{"compound": "Mn-Ni-Cu compound MnNiCu2", "space_group": "I4/mmm, tetragonal", "system": "(100) surface plane, d_slab = 5.3 Å", "method": "PBEsol+DMFT", "long-time d-shell moment in the paramagnet (maximum over sites) [Bohr magnetons]": 3.886, "highest instantaneous on-site magnetic moment of the d electrons [Bohr magnetons]": 3.964}
{"compound": "Hf-Ir-Co-In compound HfIrCoIn", "space_group": "F-43m, cubic", "system": "(110) surface plane, d_slab = 4.5 Å", "method": "PBEsol+DMFT", "long-time d-shell moment in the paramagnet (maximum over sites) [Bohr magnetons]": 0.266, "highest instantaneous on-site magnetic moment of the d electrons [Bohr magnetons]": 1.450, "quasiparticle mass renormalization": 1.338}
{"compound": "Co-Pt-Ni compound Co3PtNi2", "space_group": "C2/m, monoclinic", "method": "PBEsol+DMFT", "long-time d-shell moment in the paramagnet (maximum over sites) [Bohr magnetons]": 1.278, "highest instantaneous on-site magnetic moment of the d electrons [Bohr magnetons]": 1.773, "quasiparticle mass renormalization": 2.906}
{"compound": "iridium nickel gallium silicide Ir2Ni4GaSi", "space_group": "P-4m2, tetragonal", "method": "PBEsol+DMFT", "long-time d-shell moment in the paramagnet (maximum over sites) [Bohr magnetons]": 0.274, "highest instantaneous on-site magnetic moment of the d electrons [Bohr magnetons]": 1.040}
{"compound": "Mg-Ti-Zn compound MgTiZn", "space_group": "P4/nmm, tetragonal", "method": "PBEsol+DMFT", "long-time d-shell moment in the paramagnet (maximum over sites) [Bohr magnetons]": 0.246, "highest instantaneous on-site magnetic moment of the d electrons [Bohr magnetons]": 1.722, "quasiparticle mass renormalization": 1.195}
{"compound": "MnFeNi6", "space_group": "P4/mmm", "method": "PBEsol+DMFT", "long-time d-shell moment in the paramagnet (maximum over sites) [Bohr magnetons]": 3.430, "highest instantaneous on-site magnetic moment of the d electrons [Bohr magnetons]": 3.613}
{"compound": "cobalt silicide CoSi4", "space_group": "P3121, trigonal", "system": "neutral missing Co atom (V_{Co}), 30 atoms per supercell", "method": "PBEsol+DMFT", "long-time d-shell moment in the paramagnet (maximum over sites) [Bohr magnetons]": 0.061, "highest instantaneous on-site magnetic moment of the d electrons [Bohr magnetons]": 1.309}
{"compound": "V-Fe-Ir-Rh compound VFeIrRh", "space_group": "I-4m2, tetragonal", "system": "Al dopant on a Fe site (Al_{Fe}), 1 of 8 replaced", "method": "PBEsol+DMFT", "long-time d-shell moment in the paramagnet (maximum over sites) [Bohr magnetons]": 1.732, "highest instantaneous on-site magnetic moment of the d electrons [Bohr magnetons]": 2.352}